DFT results

Q: What does optB88-vdW on rev-vdW-DF2 geometries give for an ordered monolayer of the amine C6H7N (R-NH2 → RNH2*, R = phenyl) on clean TiN(100) surface (remark: not checked against measurements; a small difference, which magnifies errors)?
A: The energy change per molecule added on taking the packing density from 3.20 to 3.74 per nm² (negative if energy is released) is -0.8 eV and the energy change per molecule added on taking the packing density from 3.74 to 4.48 per nm² (negative if energy is released) is -0.8 eV.

Task: estimate the BEEF-vdW on rev-vdW-DF2 geometries result for an ordered monolayer of the carboxylic acid C3H6O2 (R-COOH → RCOO* + H*, R = ethyl, H* on a surface anion) on clean Cu2O(111) surface (remark: not checked against measurements; a non-stoichiometric surface may be more stable; a small difference, which magnifies errors; at one density or more, not every molecule is bonded to the surface; at one density or more, protons moved, so the layer isn't quite the equation's product; at one density or more, includes a rearrangement of the surface).
Answer: energy change per molecule added on taking the packing density from 3.23 to 4.84 per nm² (negative if energy is released) -0.7 eV

Q: What does BEEF-vdW on rev-vdW-DF2 geometries give for an ordered monolayer of the phosphonic acid C12H27O3P (R-PO(OH)2 → RPO3* + H2, R = dodecyl) on unmodified molybdenum (110) (remark: not checked against measurements; a small difference, which magnifies errors)?
A: The energy change per molecule added on taking the packing density from 3.58 to 4.09 per nm² (negative if energy is released) is -2.2 eV and the energy change per molecule added on taking the packing density from 4.09 to 4.77 per nm² (negative if energy is released) is -3.0 eV.

Task: estimate the r2SCAN+rVV10 on rev-vdW-DF2 geometries result for an ordered monolayer of the alcohol C10H5F17O (R-OH → RO* + H*, R = 1H,1H,2H,2H-perfluorodecyl, H* on a surface anion) on bare (-111)-oriented monoclinic HfO2 surface (remark: not checked against measurements; a small difference, which magnifies errors; at one density or more, protons moved, so the layer isn't quite the equation's product).
Answer: energy change per molecule added on taking the packing density from 2.29 to 3.44 per nm² (negative if energy is released) -2.0 eV

Q: What does rev-vdW-DF2 give for an ordered monolayer of the silanetriol C11H24O3Si (O-H* + R-Si(OH)3 → O-Si(OH)2R* + H2O, R = undec-10-enyl) on α-quartz SiO2(0001) slab with a geminal hydroxyl coverage of 9.7 OH/nm² (remark: not checked against measurements; the silanes aren't cross-linked; a small difference, which magnifies errors; at one density or more, includes a rearrangement of the surface)?
A: The energy change per molecule added on taking the packing density from 3.25 to 4.87 per nm² (negative if energy is released) is -1.4 eV.

Task: estimate the r2SCAN+rVV10 on rev-vdW-DF2 geometries result for an ordered monolayer of the alkyne C14H26 (R-C≡CH → RCC* + ½ H2, R = dodecyl) on unmodified copper (111) (remark: not checked against measurements; a small difference, which magnifies errors).
Answer: energy change per molecule added on taking the packing density from 3.64 to 4.55 per nm² (negative if energy is released) -1.6 eV and energy change per molecule added on taking the packing density from 4.55 to 5.21 per nm² (negative if energy is released) -2.2 eV

Task: estimate the BEEF-vdW on rev-vdW-DF2 geometries result for an ordered monolayer of the amine C4H11N (R-NH2 → RNH2*, R = butyl) on bare W(110) (remark: not checked against measurements; a small difference, which magnifies errors).
Answer: energy change per molecule added on taking the packing density from 3.54 to 4.04 per nm² (negative if energy is released) -0.6 eV and energy change per molecule added on taking the packing density from 4.04 to 4.72 per nm² (negative if energy is released) -1.0 eV

Task: estimate the ωB97M-V//r2SCAN+rVV10 result for an inhibitor layer of butanoic acid (bound by nPrCOOH + NH2* → C4H7O2* + NH3) on amorphous Si3N4, surface groups: 4.3 NH2/nm² + 4.3 NH/nm² (1.16 nm² cell) (remark: r2SCAN+rVV10 missed its lab check on layers' densities and losses; one patch of a glass that a learned potential made; the slab has a lower form).
Answer: differential reaction energy per molecule between coverages of 0 and 0.9 nm⁻² -0.96 eV, differential reaction energy per molecule between coverages of 0.9 and 1.7 nm⁻² -0.76 eV, differential reaction energy per molecule between coverages of 1.7 and 2.6 nm⁻² -0.74 eV, differential reaction energy per molecule between coverages of 2.6 and 3.4 nm⁻² -0.56 eV and differential reaction energy per molecule between coverages of 3.4 and 4.3 nm⁻² -0.68 eV

Q: What does rev-vdW-DF2 give for an ordered monolayer of the silanetriol C8H20O3Si (O-H* + R-Si(OH)3 → O-Si(OH)2R* + H2O, R = octyl) on hydroxylated α-Al2O3(0001) (15.3 bridging OH/nm²) (remark: not checked against measurements; the silanes aren't cross-linked; a small difference, which magnifies errors)?
A: The energy change per molecule added on taking the packing density from 3.41 to 5.11 per nm² (negative if energy is released) is 0.2 eV.

Q: What does rev-vdW-DF2//r2SCAN+rVV10 give for an inhibitor layer of butanethiol (bound by BuSH + OH* → C4H9S* + H2O) on hydroxylated (0001) surface of hexagonal La2O3 with 10.0 OH groups per nm² (1.20 nm² cell) (remark: r2SCAN+rVV10 missed its lab check on layers' densities and losses; the slab has a lower form)?
A: The differential reaction energy per molecule between coverages of 0 and 0.8 nm⁻² is -0.37 eV, the differential reaction energy per molecule between coverages of 0.8 and 1.7 nm⁻² is -0.18 eV, the differential reaction energy per molecule between coverages of 1.7 and 2.5 nm⁻² is -0.11 eV, the differential reaction energy per molecule between coverages of 2.5 and 3.3 nm⁻² is -0.14 eV, the differential reaction energy per molecule between coverages of 3.3 and 4.2 nm⁻² is 0.04 eV and the differential reaction energy per molecule between coverages of 4.2 and 5 nm⁻² is 0.07 eV.

Q: What does BEEF-vdW on rev-vdW-DF2 geometries give for an ordered monolayer of the phosphonic acid C2H7O3P (R-PO(OH)2 → RPO3H* + H*, R = ethyl, H* on a surface anion) on bare monoclinic ZrO2(-111) (remark: not checked against measurements; a small difference, which magnifies errors; at one density or more, a proton has passed between the heads, so the equation gives their average form; at one density or more, protons moved, so the layer isn't quite the equation's product)?
A: The energy change per molecule added on taking the packing density from 2.25 to 4.51 per nm² (negative if energy is released) is -1.4 eV.

Task: estimate the rev-vdW-DF2//r2SCAN+rVV10 result for an inhibitor layer of 3-hexyne (bound by hexyne → C6H9* + ½ H2) on bare Ru(0001) slab (1.57 nm² cell) (remark: r2SCAN+rVV10 missed its lab check on layers' densities and losses).
Answer: differential reaction energy per molecule between coverages of 0 and 0.6 nm⁻² -2.88 eV, differential reaction energy per molecule between coverages of 0.6 and 1.3 nm⁻² -2.81 eV, differential reaction energy per molecule between coverages of 1.3 and 1.9 nm⁻² -2.76 eV, differential reaction energy per molecule between coverages of 1.9 and 2.5 nm⁻² -2.60 eV, differential reaction energy per molecule between coverages of 2.5 and 3.2 nm⁻² -1.09 eV and differential reaction energy per molecule between coverages of 3.2 and 3.8 nm⁻² -0.45 eV

Q: What does rev-vdW-DF2 give for an ordered monolayer of the carboxylic acid C12H24O3 (R-COOH → RCOO* + H*, R = 11-hydroxyundecyl, H* on a surface anion) on bare (001)-oriented monoclinic WO3 surface (remark: not checked against measurements; a small difference, which magnifies errors; at one density or more, protons moved, so the layer isn't quite the equation's product)?
A: The energy change per molecule added on taking the packing density from 1.84 to 3.69 per nm² (negative if energy is released) is -2.3 eV.

Q: What does rev-vdW-DF2//r2SCAN+rVV10 give for an inhibitor layer of butanethiol (bound by BuSH + OH* → C4H9S* + H2O) on hydroxylated rutile SnO2(110), with 4.7 terminal OH and 4.7 bridging OH per nm² (1.29 nm² cell) (remark: r2SCAN+rVV10 missed its lab check on layers' densities and losses; this layer may not form)?
A: The differential reaction energy per molecule between coverages of 0 and 0.8 nm⁻² is -0.27 eV, the differential reaction energy per molecule between coverages of 0.8 and 1.6 nm⁻² is -0.34 eV, the differential reaction energy per molecule between coverages of 1.6 and 2.3 nm⁻² is -0.15 eV, the differential reaction energy per molecule between coverages of 2.3 and 3.1 nm⁻² is -0.11 eV and the differential reaction energy per molecule between coverages of 3.1 and 3.9 nm⁻² is 0.48 eV.

Task: estimate the rev-vdW-DF2//r2SCAN+rVV10 result for an inhibitor layer of trimethoxy(propyl)silane (bound by Si(nPr)(OMe)3 + H* → SiC5H13O2* + CH4O) on amorphous Ta2O5 with 4.7 OH/nm² (1.27 nm² cell) (remark: r2SCAN+rVV10 missed its lab check on layers' densities and losses; one patch of a glass that a learned potential made; the slab has a lower form).
Answer: differential reaction energy per molecule between coverages of 0 and 0.8 nm⁻² -1.21 eV, differential reaction energy per molecule between coverages of 0.8 and 1.6 nm⁻² -0.88 eV and differential reaction energy per molecule between coverages of 1.6 and 2.4 nm⁻² -0.59 eV

Q: What does rev-vdW-DF2 give for an ordered monolayer of the thiol C12H26S (R-SH → RS* + ½ H2, R = dodecyl) on unmodified rhodium (111) (remark: not checked against measurements; a small difference, which magnifies errors)?
A: The energy change per molecule added on taking the packing density from 4.02 to 4.60 per nm² (negative if energy is released) is -2.6 eV and the energy change per molecule added on taking the packing density from 4.60 to 5.36 per nm² (negative if energy is released) is -1.8 eV.

Task: estimate the r2SCAN+rVV10 on rev-vdW-DF2 geometries result for an ordered monolayer of the thiol C6H6S (R-SH → RS* + H*, R = phenyl, H* on a surface anion) on clean TiO2 anatase (101) (remark: not checked against measurements; a small difference, which magnifies errors; at one density or more, protons moved, so the layer isn't quite the equation's product).
Answer: energy change per molecule added on taking the packing density from 2.58 to 3.45 per nm² (negative if energy is released) -0.4 eV

Task: estimate the rev-vdW-DF2 result for an ordered monolayer of the phosphonic acid C8H19O3P (R-PO(OH)2 → RPO3* + H2, R = octyl) on unmodified gold (111) (remark: not checked against measurements; without the herringbone reconstruction; a small difference, which magnifies errors).
Answer: energy change per molecule added on taking the packing density from 3.43 to 3.92 per nm² (negative if energy is released) 0.5 eV and energy change per molecule added on taking the packing density from 3.92 to 4.58 per nm² (negative if energy is released) 1.0 eV

Task: estimate the optB88-vdW on rev-vdW-DF2 geometries result for an ordered monolayer of the sulfonic acid C18H38O3S (R-SO3H → RSO3* + ½ H2, R = octadecyl) on bare Co(0001) (remark: not checked against measurements; a small difference, which magnifies errors).
Answer: energy change per molecule added on taking the packing density from 3.17 to 3.81 per nm² (negative if energy is released) -3.2 eV and energy change per molecule added on taking the packing density from 3.81 to 4.76 per nm² (negative if energy is released) -3.8 eV

Q: What does rev-vdW-DF2//r2SCAN+rVV10 give for an inhibitor layer of acetic acid (bound by AcOH → C2H3O2* + ½ H2) on bare Pt(111) slab (1.67 nm² cell) (remark: r2SCAN+rVV10 missed its lab check on layers' densities and losses)?
A: The differential reaction energy per molecule between coverages of 4.8 and 6 nm⁻² is -0.29 eV, the differential reaction energy per molecule between coverages of 6 and 6.6 nm⁻² is -0.21 eV, the differential reaction energy per molecule between coverages of 6.6 and 7.2 nm⁻² is 0.02 eV and the differential reaction energy per molecule between coverages of 7.2 and 7.8 nm⁻² is 1.63 eV.